DFT results

With PET-OMat-S (machine-learned potential), we obtain for CoMg4Zn4 (P-6, No. 174) (remark: doubtful: the cell and its end members may not have kept one structure) a ΔE_mix vs. P-62m CoZn8 and P-62m CoMg8 of -23.11 meV atom⁻¹.